When a free pair of neutral chlorine and ruthenium atoms (lowest-energy electronic solution found, vs. two non-interacting atoms) is calculated with scalar-relativistic CCSD(T) (remark: not checked against measurements), the potential energy of interaction with the atoms 1.4 Å apart is 14.88 eV, the potential energy of interaction with the atoms 1.5 Å apart is 8.175 eV, the potential energy of interaction with the atoms 1.6 Å apart is 3.584 eV, the potential energy of interaction with the atoms 1.8 Å apart is -1.278 eV and the potential energy of interaction with the atoms 2 Å apart is -3.082 eV.
When the dissociation of adsorbed CH3CH2I into adsorbed CH2CH2I and H on Ir(111) is calculated with harmonic transition-state theory on optB88-vdW//rev-vdW-DF2 (remark: the same calculation in rev-vdW-DF2 missed its lab check on barriers; further bonds break past the saddle), the lg(k_fwd/s⁻¹) at 200 °C is 11.2, the lg(k_fwd/s⁻¹) at 300 °C is 11.5, the lg(k_fwd/s⁻¹) at 400 °C is 11.7, the log10 of the reverse rate constant in s⁻¹ at 300 °C, per site at unit coverages is 10.4 and the common logarithm of the reaction probability per molecule striking the surface from the gas at 300 °C is 0.0.
When an In atom (bonded to 5 O; 2.80 Å from the defect) at interstitial H (charge -1; as a hydroxyl; nearest metals Ga at 2.5 Å, In at 2.8 Å, Zn at 2.8 Å, Zn at 3.2 Å and Ga at 3.3 Å) in amorphous oxide with a metal composition of In:Ga:Zn = 3:1:2 is calculated with HSE06 on r2SCAN geometries (remark: such values missed their lab check, which had only other elements; a learned potential made the glass; it may ionize in a larger cell; metals trap two of the electrons, and in HSE06 such forms are almost never as stable as charge +1), the ¹¹⁵In nuclear quadrupole coupling constant (C_Q) is -269 MHz.
We ran transition-state theory with Eckart tunneling on r2SCAN-D4//ωB97X-D3(BJ) on the gas-phase reaction Hf(CH3O)3Cp + SiF(OH)(OSiH3)2 → Hf(OSiF(OSiH3)2)(CH3O)2Cp + CH3OH (second reactant: a molecular model of a silanol beside a fluoride; surface modeled: silica) (remark: not checked against measurements; overstated, as the saddle lies below the reactants) and found that its log10 k_HPL at 100 °C (k in cm³/molecule/s) is -12.6, its log10 k_HPL at 200 °C (k in cm³/molecule/s) is -13.9, its log10 k_HPL at 300 °C (k in cm³/molecule/s) is -14.7 and its log10 k_HPL at 400 °C (k in cm³/molecule/s) is -15.2.
We ran transition-state theory on rev-vdW-DF2//r2SCAN+rVV10 on the reaction Hf(OtBu)4 → Hf(OtBu)3* + OtBu* (Hf(OtBu)4 = tetrakis(tert-butoxo)hafnium) at a full inhibitor layer of aniline (bound by aniline → C6H6N* + ½ H2; 5.4 per nm²), less one molecule per cell, on bare Cu(111) (1.48 nm² cell, gas at 10 Pa) (remark: not checked against measurements; a surface atom is drawn up, over an unknown barrier; from a constrained structure, not a true saddle; the inhibitors move aside, over an unknown barrier; with estimated vibrations) and found that its log10(k/s⁻¹) from the adsorbed state at 250 °C is -26.4.
We ran LAK on r2SCAN geometries on an O atom (bonded to 1 In and 2 Zn; 2.85 Å from the defect) at interstitial H (charge +1; as a hydroxyl; nearest metals In at 2.8 Å, Zn at 2.9 Å, In at 3.0 Å, Zn at 3.0 Å and In at 3.1 Å) in low-density a-InGaZnO4 (ρ = 5.24 g/cm³) (remark: such values missed their lab check; a learned potential made the glass; includes a lasting rearrangement of the glass) and found that its ¹⁷O C_Q is 4.75 MHz.
When MoO2(NH3)Cl2 adsorbed on the Mo/N-terminated (001) surface of β-Mo2N is calculated with r2SCAN+rVV10//rev-vdW-DF2 (remark: the same calculation in rev-vdW-DF2 missed its lab check), the formation energy relative to Mo(s), HCl(g), NH3(g), H2O(g) and H2(g) is -7.60 eV.
When Cu(C2H4)* on Al-terminated θ-CuAl2(001) is calculated with rev-vdW-DF2 (remark: some starts fell apart, so it may be short-lived), the nearest-neighbour distance from adsorbate Cu to surface Cu is 2.35 Å, the d_min(Cu–Al), adsorbate Cu to surface Al is 2.54 Å, the length of the Cu–C bond in the adsorbed state is 2.08 Å, the length of the C–H bond in the adsorbed state is 1.09 Å and the intramolecular C–C bond length of the adsorbed species is 1.40 Å.